DFT results

With HSE, we obtain for Ga8Te7Se5 [P1] a calculated band gap of 1.5 eV.

Calculations on Mg13ZnSe14 [P3m1] (gap: G0W0, wavelength: 589, thickness: 500) with r2SCAN with independent particles and G0W0's gap, at 589 nm yield a refractive index at 589 nm (for photon energies below the direct gap) of 2.44 and a refractive-index anisotropy Δn at 589 nm (when below the direct energy gap) of 0.054.

Calculations on CsPuO4 [P21/c] (temperature: 300) with Boltzmann equation in PET-OMat, on a structure that the potential relaxed and DFT didn't yield an average fractional linewidth Γ/ω at T = 300 K from the phonon BTE with an ML potential of 4.23 %, a relative coherence contribution to the lattice thermal conductivity at 300 K (BTE, machine-learned potential) of 24.00 %, a four-phonon scattering fraction for heat-carrying phonons at 300 K (BTE, MLIP) of 19.5 % and a Λ at κ_cum/κ_L = 0.5 (MLP-based phonon BTE, 300 K) of 1.9 nm.

With r2SCAN+U, we obtain for V2Si4O11 [P1] a shear modulus of elasticity of 48 GPa and a Young's modulus (Y) of 117 GPa.